{"compound": "Ca2MgPt2", "space_group": "Immm", "method": "DFT-r2SCAN", "hyperbolic spectral bandwidth Δ(ħω) [eV]": 0.00, "absorptive part ε2 of the interband dielectric function averaged from 800 to 2500 nm": 18}
{"compound": "FeInO3", "space_group": "R-3", "method": "r2SCAN+U", "effective mass of electrons in the (001) plane [m_0]": 3.2}
{"compound": "SrCuIn", "space_group": "P21/m", "method": "DFT-r2SCAN", "DOS at the Fermi level [per eV per atom]": 0.54}
{"compound": "Tl2AgTaS4", "space_group": "P21/c", "method": "r2SCAN+rVV10", "modulus of rigidity (G) [GPa]": 11.4, "Young's modulus (Y) [GPa]": 30.4, "Poisson's coefficient ν": 0.34, "crystallographic density Dx [g cm⁻³]": 6.61, "B [GPa]": 30.6, "elastic anisotropy (universal index)": 0.38}
{"compound": "La2Ag5Zn3", "space_group": "Ibam", "method": "DFT-r2SCAN", "volume per atom [Å^3/atom]": 20.9}
{"compound": "LiMnOsO6", "space_group": "C2", "method": "DFT-r2SCAN", "volume per atom [Å^3/atom]": 11.7}
{"compound": "CaGdAgF6", "space_group": "P-6", "method": "DFT-r2SCAN", "ΔE_hull [meV/atom]": 0.0, "E_coh [eV per atom]": 5.23, "crystallographic density Dx [g cm⁻³]": 6.01}
{"compound": "BaCaLa2In4", "space_group": "R-3m", "method": "DFT-r2SCAN", "remark": "metallic, and in good metals electrons carry most of the heat", "Pugh's ratio B/G": 2.14, "longitudinal sound velocity vL [km s⁻¹]": 3.27, "sound velocity vT (shear mode) [km s⁻¹]": 1.75, "Debye-averaged speed of sound [km s⁻¹]": 1.96, "Debye temperature TD [K]": 183, "minimum lattice thermal conductivity [W/mK]": 0.37}
{"compound": "VW4Al", "space_group": "C2/m", "method": "DFT-r2SCAN", "average partial charge on vanadium by Bader partitioning [e]": 0.83, "average partial charge on tungsten by Bader partitioning [e]": -0.53, "average partial charge on aluminum by Bader partitioning [e]": 1.27}
{"compound": "LiCeSn2Br8", "space_group": "P2/m", "method": "r2SCAN+U", "EFG tensor eigenvalue Vzz for Li [×10²¹ V/m²]": 0.085, "Li quadrupolar asymmetry parameter ηQ": 0.08, "magnitude of the Li quadrupole coupling constant [MHz]": 0.082, "highest zero-field quadrupole resonance frequency of the Li nuclei [MHz]": 0.041, "EFG tensor eigenvalue Vzz for Sn [×10²¹ V/m²]": 4.23, "Sn quadrupolar asymmetry parameter ηQ": 0.90}
{"compound": "Ca2VO4", "space_group": "P21/c", "method": "r2SCAN+U", "effective mass of holes in the b direction [m_0]": 10, "m*h,a [m_0]": 12}
{"compound": "Ag5AlCl8", "space_group": "I-4m2", "method": "r2SCAN+rVV10", "ΔE(VB1–VB2) [eV]": 0.26}
{"compound": "Dy2NiSn6", "space_group": "Cmmm", "method": "DFT-r2SCAN", "5d-projected local density of states at the Fermi level per eV per dysprosium atom": 0.46, "3d-projected local density of states at the Fermi level per eV per nickel atom": 0.26, "5s-projected local density of states at the Fermi level per eV per tin atom": 0.029, "5p-projected local density of states at the Fermi level per eV per tin atom": 0.23}
{"compound": "Hf2Pt2GaBi", "space_group": "I-42d", "method": "r2SCAN shifted to the HSE06 gap+SOC", "calculated absorption onset relative to the band gap [eV]": 0.37, "direct absorption onset at α = 10 μm⁻¹ [eV]": 1.77, "coefficient of direct absorption for 589 nm light [per μm]": 20, "maximum theoretical PV efficiency for a 0.5-micrometer-thick absorber (direct absorption only) [%]": 22.3}
{"compound": "Os3Sn7", "space_group": "Im-3m", "method": "DFT-r2SCAN", "density of states at the Fermi level with spin-orbit coupling [per eV per atom]": 0.49}
{"compound": "Pd5Ag4Au", "space_group": "P4/mmm", "method": "DFT-r2SCAN", "real part of the dielectric function at 633 nm": -6.3, "imaginary part of the dielectric function at 633 nm": 14}
{"compound": "CsTlY2Se4", "space_group": "P-6m2", "method": "r2SCAN+rVV10", "mh (∥ ab) [m_0]": 1.3, "hole effective mass along c [m_0]": 0.37}
{"compound": "Rb5Ce2Br12", "space_group": "C2/m", "method": "r2SCAN+U", "plasma frequency ωp [eV]": 0.13, "rms Fermi velocity ⟨v_F²⟩^(1/2) [×10⁵ m/s]": 0.21, "ρ0λ product [×10⁻¹⁶ Ω m²]": 696, "lowest plasma frequency ωp [eV]": 0.01, "maximum plasma energy ħω_p [eV]": 0.22, "ρλ product along the best axis [×10⁻¹⁶ Ω m²]": 275}
{"compound": "Hf4AuSnN2", "space_group": "P-6m2", "method": "DFT-r2SCAN", "remark": "metallic, and in good metals electrons carry most of the heat", "κe (Wiedemann–Franz, 300 K) [W/mK]": 16, "Pugh's ratio B/G": 1.98, "longitudinal sound velocity vL [km s⁻¹]": 4.67, "sound velocity vT (shear mode) [km s⁻¹]": 2.57, "Debye-averaged speed of sound [km s⁻¹]": 2.86, "Debye temperature TD [K]": 336, "minimum lattice thermal conductivity [W/mK]": 0.85}
{"compound": "HfPd4Al5", "space_group": "P4/mmm", "method": "DFT-r2SCAN", "EFG tensor eigenvalue Vzz for Hf [×10²¹ V/m²]": 12.2, "Hf quadrupolar asymmetry parameter ηQ": 0.00, "magnitude of the Hf quadrupole coupling constant [MHz]": 995, "highest zero-field quadrupole resonance frequency of the Hf nuclei [MHz]": 213}
{"compound": "Na6Be2O5", "space_group": "P42/mnm", "method": "DFT-HSE06", "calculated electronic band gap [eV]": 3.58}
{"compound": "BaSrIrSi", "space_group": "R3m", "method": "r2SCAN+rVV10", "volume per atom [Å^3/atom]": 32.8}
{"compound": "K3AgSe2", "space_group": "R-3c", "method": "r2SCAN+SOC", "spin splitting of the valence band [meV]": 0.00, "linear-in-k valence-band spin-splitting parameter [eV Å]": 0.00, "spin splitting ΔCB [meV]": 0.00, "spin-splitting parameter α of the conduction band [eV Å]": 0.00}
{"compound": "Sr2InIO6", "space_group": "C2/m", "method": "DFT-r2SCAN", "occupation n_5s per In atom": 0.5, "mean energy of the filled indium 5s states measured from the valence band edge [eV]": -6.48, "occupation n_5p per In atom": 0.7, "mean energy of the filled indium 5p states measured from the valence band edge [eV]": -4.82, "occupation n_5p per I atom": 2.0, "mean energy of the filled iodine 5p states measured from the valence band edge [eV]": -7.25}
{"compound": "Ba8Ag2AuN", "space_group": "P2/m", "method": "DFT-r2SCAN", "distance between the nearest barium and nitrogen atoms [Å]": 2.75, "distance between the nearest barium and gold atoms [Å]": 3.27, "distance between the nearest barium and silver atoms [Å]": 3.38}
{"compound": "LaSc2Ga6", "space_group": "P6/mmm", "method": "DFT-r2SCAN", "plasma frequency ωp [eV]": 3.98, "rms Fermi velocity ⟨v_F²⟩^(1/2) [×10⁵ m/s]": 5.36, "ρ0λ product [×10⁻¹⁶ Ω m²]": 17.5, "lowest plasma frequency ωp [eV]": 3.56, "maximum plasma energy ħω_p [eV]": 4.18, "ρλ product along the best axis [×10⁻¹⁶ Ω m²]": 16.6}
{"compound": "Na3FeO3", "space_group": "Cc", "method": "r2SCAN+U", "Pugh's ratio B/G": 2.11, "longitudinal sound velocity vL [km s⁻¹]": 5.72, "sound velocity vT (shear mode) [km s⁻¹]": 3.08, "Debye-averaged speed of sound [km s⁻¹]": 3.44, "Debye temperature TD [K]": 429, "minimum lattice thermal conductivity [W/mK]": 1.2}
{"compound": "Zr6ZnSn2", "space_group": "P-62m", "method": "DFT-r2SCAN", "remark": "metallic, and in good metals electrons carry most of the heat", "Pugh's ratio B/G": 1.87, "longitudinal sound velocity vL [km s⁻¹]": 5.17, "sound velocity vT (shear mode) [km s⁻¹]": 2.89, "Debye-averaged speed of sound [km s⁻¹]": 3.22, "Debye temperature TD [K]": 341, "minimum lattice thermal conductivity [W/mK]": 0.77}
{"compound": "Ba7Nb6O21", "space_group": "R-3m", "method": "DFT-r2SCAN", "C11 [GPa]": 260, "C12 [GPa]": 90.0, "C13 [GPa]": 81.5, "C33 [GPa]": 211, "C44 [GPa]": 60.2, "C14 [GPa]": 10.5}
{"compound": "C19H16FeOS", "space_group": "P1", "method": "DFT-HSE06", "calculated electronic band gap [eV]": 3.90}
{"compound": "Hf3Mo2Ag", "space_group": "P4/mmm", "method": "DFT-r2SCAN", "EFG tensor eigenvalue Vzz for Mo [×10²¹ V/m²]": 6.77, "Mo quadrupolar asymmetry parameter ηQ": 0.00, "magnitude of the Mo quadrupole coupling constant [MHz]": 3.60, "highest zero-field quadrupole resonance frequency of the Mo nuclei [MHz]": 1.08, "EFG tensor eigenvalue Vzz for Ag [×10²¹ V/m²]": -10.5, "Ag quadrupolar asymmetry parameter ηQ": 0.00}
{"compound": "Sc5Zn4Al", "space_group": "P4/mmm", "method": "DFT-r2SCAN", "interband part of Im ε(ω) at a photon energy of 3 eV": 12, "interband part of Im ε(ω) at a photon energy of 5 eV": 7.3}